NaBiMgS<sub>3</sub> (sodium bismuth magnesium sulfide) (space group P2<sub>1</sub>/m, #11) by DFT (r2SCAN) → hole effective mass at 19 degrees from the direction perpendicular to the ab plane 0.43 mₑ, m<sub>h</sub>* (∥ b) 2.8 mₑ, hole effective mass m<sub>h</sub>* at 19° from [100] 3.4 mₑ
Cs2PdCl2F2 (space group Cmmm) by r2SCAN+rVV10 → hole eff. mass (c direction) 3.0 mₑ, hole mass along the a-axis 5.0 mₑ, m<sub>h</sub>* (∥ b) 44 mₑ
PdGeTeO<sub>6</sub> (space group P-31c, #163) by DFT (r2SCAN) → in-plane (ab) hole effective mass 9.1 mₑ, hole eff. mass (c direction) 4.9 mₑ
Na<sub>2</sub>TlAlF<sub>6</sub> (sodium thallium aluminum fluoride) (space group R3, #146) by DFT (r2SCAN) → in-plane (ab) hole effective mass 7.1 mₑ, hole eff. mass (c direction) 19 mₑ